{"formula": "Sc2Zr2Tl4C3", "sg": "R-3m", "case": "(0001) surface", "xc": "r2SCAN", "remark": "on (0001), next to Tl", "ΔE‡_diss from H2(g) (r²SCAN) [eV]": 2.11, "adsorption energy ΔE_ads of H2 dissociated into neighboring fragments, calculated with r2SCAN [eV]": 1.48, "transition-state (TS) energy for H2 splitting at the r2SCAN level [eV]": 2.11}
{"formula": "W3Te4", "sg": "R-3", "case": "(10-11) surface", "xc": "r2SCAN", "remark": "on (10−11), next to Te and W", "ΔE‡_diss from H2(g) (r²SCAN) [eV]": 1.29, "dissociation barrier of adsorbed H2 (r2SCAN) [eV]": 1.83, "transition-state (TS) energy for H2 splitting at the r2SCAN level [eV]": 1.29, "adsorption energy ΔE_ads of H2 dissociated into neighboring fragments, calculated with r2SCAN [eV]": 0.43}
{"formula": "Zr3Tl2C2", "sg": "R-3m", "case": "(0001) surface", "xc": "r2SCAN", "remark": "on (0001), next to Tl", "ΔE‡_diss from H2(g) (r²SCAN) [eV]": 1.2, "transition-state (TS) energy for H2 splitting at the r2SCAN level [eV]": 1.20, "adsorption energy ΔE_ads of H2 dissociated into neighboring fragments, calculated with r2SCAN [eV]": 0.49}
{"formula": "ordered NiSb0.5As0.5", "sg": "Pmmn", "case": "(001) surface", "xc": "r2SCAN", "remark": "on (001), next to Ni", "ΔE‡_diss from H2(g) (r²SCAN) [eV]": 0.36, "transition-state (TS) energy for H2 splitting at the r2SCAN level [eV]": 0.36}
{"formula": "RhV4S8", "sg": "P-1", "case": "(1-10) surface", "xc": "r2SCAN", "remark": "on (1−10), with the saddle 0.27 eV below the gas", "ΔE‡_diss from H2(g) (r²SCAN) [eV]": 0}
{"formula": "cobalt monogermanide (CoGe)", "sg": "Pnma", "case": "(011) surface", "xc": "r2SCAN", "remark": "on (011), with the saddle 0.32 eV below the gas", "ΔE‡_diss from H2(g) (r²SCAN) [eV]": 0}
{"formula": "LiRhSn", "sg": "Cmcm", "case": "(010) surface", "xc": "r2SCAN", "remark": "on (010), next to Sn", "ΔE‡_diss from H2(g) (r²SCAN) [eV]": 1.25, "dissociation barrier of adsorbed H2 (r2SCAN) [eV]": 1.33, "transition-state (TS) energy for H2 splitting at the r2SCAN level [eV]": 1.25, "adsorption energy ΔE_ads of H2 dissociated into neighboring fragments, calculated with r2SCAN [eV]": 0.54}
{"formula": "Sr3Ir2O7", "sg": "C2/c", "case": "(100) surface", "xc": "r2SCAN", "remark": "on (100), next to O and Sr", "ΔE‡_diss from H2(g) (r²SCAN) [eV]": 0.16, "dissociation barrier of adsorbed H2 (r2SCAN) [eV]": 0.25, "transition-state (TS) energy for H2 splitting at the r2SCAN level [eV]": 0.16, "adsorption energy ΔE_ads of H2 dissociated into neighboring fragments, calculated with r2SCAN [eV]": 0.11}
{"formula": "Na6Bi2O", "sg": "C2/c", "case": "(111) surface", "xc": "r2SCAN", "remark": "on (111), nearest to Na", "ΔE‡_diss from H2(g) (r²SCAN) [eV]": 0.08, "dissociation barrier of adsorbed H2 (r2SCAN) [eV]": 0.17, "transition-state (TS) energy for H2 splitting at the r2SCAN level [eV]": 0.08}
{"formula": "ordered CoSb2.25As0.75", "sg": "R-3", "case": "(10-11) surface", "xc": "r2SCAN", "remark": "on (10−11), next to As and Co", "ΔE‡_diss from H2(g) (r²SCAN) [eV]": 0.44, "dissociation barrier of adsorbed H2 (r2SCAN) [eV]": 0.90, "transition-state (TS) energy for H2 splitting at the r2SCAN level [eV]": 0.44, "adsorption energy ΔE_ads of H2 dissociated into neighboring fragments, calculated with r2SCAN [eV]": -0.18}
{"formula": "K3InO3", "sg": "C2/m", "case": "(11-1) surface", "xc": "the study of a molecule's splitting in DFT (r2SCAN, on a path from the gas that only a learned potential relaxed)", "remark": "on (11−1)", "ΔE‡_diss from H2(g) (r²SCAN) [eV]": 0}
{"formula": "Tl2Hf4N3", "sg": "P-3m1", "case": "(0001) surface", "xc": "r2SCAN", "remark": "on (0001), next to Tl", "ΔE‡_diss from H2(g) (r²SCAN) [eV]": 1.12, "transition-state (TS) energy for H2 splitting at the r2SCAN level [eV]": 1.12, "adsorption energy ΔE_ads of H2 dissociated into neighboring fragments, calculated with r2SCAN [eV]": 0.60}
{"formula": "ordered In0.5Al0.5Bi", "sg": "I-42d", "case": "(102) surface", "xc": "r2SCAN", "remark": "on (102), next to Al and Bi", "ΔE‡_diss from H2(g) (r²SCAN) [eV]": 0.91, "adsorption energy ΔE_ads of H2 dissociated into neighboring fragments, calculated with r2SCAN [eV]": 0.25, "transition-state (TS) energy for H2 splitting at the r2SCAN level [eV]": 0.91}
{"formula": "Sc5Ge2S3", "sg": "I4/mmm", "case": "(001) surface", "xc": "r2SCAN", "remark": "on (001), next to Sc", "ΔE‡_diss from H2(g) (r²SCAN) [eV]": 1.89, "dissociation barrier of adsorbed H2 (r2SCAN) [eV]": 1.99, "transition-state (TS) energy for H2 splitting at the r2SCAN level [eV]": 1.89, "adsorption energy ΔE_ads of H2 dissociated into neighboring fragments, calculated with r2SCAN [eV]": 1.69}
{"formula": "La2YAlBr3", "sg": "P4/mmm", "case": "(100) surface", "xc": "r2SCAN", "remark": "on the LaYAlBr side of (100), nearest to Al and Y", "ΔE‡_diss from H2(g) (r²SCAN) [eV]": 0.07, "dissociation barrier of adsorbed H2 (r2SCAN) [eV]": 0.39, "transition-state (TS) energy for H2 splitting at the r2SCAN level [eV]": 0.07}
{"formula": "GaSn2Sb", "sg": "I-42d", "case": "(001) surface", "xc": "r2SCAN", "remark": "on the GaSb side of (001), nearest to Ga and Sb", "ΔE‡_diss from H2(g) (r²SCAN) [eV]": 0.91, "transition-state (TS) energy for H2 splitting at the r2SCAN level [eV]": 0.91}
{"formula": "NiTi2S4", "sg": "C2/m", "case": "(103) surface", "xc": "r2SCAN", "remark": "on (103), nearest to Ni", "ΔE‡_diss from H2(g) (r²SCAN) [eV]": 0.57, "dissociation barrier of adsorbed H2 (r2SCAN) [eV]": 0.63, "transition-state (TS) energy for H2 splitting at the r2SCAN level [eV]": 0.57, "adsorption energy ΔE_ads of H2 dissociated into neighboring fragments, calculated with r2SCAN [eV]": 0.53}
{"formula": "B1 silver monofluoride", "case": "(100) surface", "xc": "r2SCAN", "remark": "on (100), next to Ag and F", "ΔE‡_diss from H2(g) (r²SCAN) [eV]": 0.3, "dissociation barrier of adsorbed H2 (r2SCAN) [eV]": 0.38, "transition-state (TS) energy for H2 splitting at the r2SCAN level [eV]": 0.30, "adsorption energy ΔE_ads of H2 dissociated into neighboring fragments, calculated with r2SCAN [eV]": -0.52}
{"formula": "Ba2ThO4", "sg": "Pbam", "case": "(010) surface", "xc": "r2SCAN", "remark": "on (010), nearest to O and Th", "ΔE‡_diss from H2(g) (r²SCAN) [eV]": 0.23, "dissociation barrier of adsorbed H2 (r2SCAN) [eV]": 0.35, "transition-state (TS) energy for H2 splitting at the r2SCAN level [eV]": 0.23}
{"formula": "TcGaGe", "sg": "Cmcm", "case": "(001) surface", "xc": "r2SCAN", "remark": "on (001), with the saddle 0.84 eV below the gas", "ΔE‡_diss from H2(g) (r²SCAN) [eV]": 0}
{"formula": "Li5InO4", "sg": "Pmmn", "case": "(101) surface", "xc": "r2SCAN", "remark": "on (101), next to Li and O", "ΔE‡_diss from H2(g) (r²SCAN) [eV]": 0.27, "dissociation barrier of adsorbed H2 (r2SCAN) [eV]": 0.38, "transition-state (TS) energy for H2 splitting at the r2SCAN level [eV]": 0.27, "adsorption energy ΔE_ads of H2 dissociated into neighboring fragments, calculated with r2SCAN [eV]": -0.46}
{"formula": "MgNi2H3", "sg": "Cmce", "case": "(001) surface", "xc": "r2SCAN", "remark": "on (001), nearest to Ni", "ΔE‡_diss from H2(g) (r²SCAN) [eV]": 0.12, "dissociation barrier of adsorbed H2 (r2SCAN) [eV]": 0.00, "transition-state (TS) energy for H2 splitting at the r2SCAN level [eV]": -0.26, "adsorption energy ΔE_ads of H2 dissociated into neighboring fragments, calculated with r2SCAN [eV]": -0.57}
{"formula": "Os3Ge4As3", "sg": "Im-3m", "case": "(211) surface", "xc": "the study of a molecule's splitting in DFT (r2SCAN, on a path from the gas that only a learned potential relaxed)", "remark": "on (211)", "ΔE‡_diss from H2(g) (r²SCAN) [eV]": 0}
{"formula": "LiNiAu6", "sg": "Pmmm", "case": "(101) surface", "xc": "r2SCAN", "remark": "on the first side of (101), with the saddle 0.04 eV below the gas", "ΔE‡_diss from H2(g) (r²SCAN) [eV]": 0}